Simulation summary

We ran r2SCAN meta-GGA on a neutral oxygen vacancy defect (v_O) in tetragonal BST50 in I4mm and found that its total magnetic moment difference (cell with one vacancy minus perfect cell) is 0.00 μB.
We ran r2SCAN+U on a neutral tungsten vacancy defect (v_W) in wolframite-type nickel tungstate and found that its total magnetic moment difference (cell with one vacancy minus perfect cell) is 0.00 μB.
When a neutral oxygen vacancy defect (v_O) in orthorhombic lithium metasilicate in Cmc2_1 is calculated with r2SCAN meta-GGA, the total magnetic moment difference (cell with one vacancy minus perfect cell) is 0.00 μB.
We ran r2SCAN meta-GGA on a neutral nitrogen vacancy defect (v_N) in monoclinic ScZr4N4 in C2/m and found that its total magnetic moment difference (cell with one vacancy minus perfect cell) is 0.00 μB.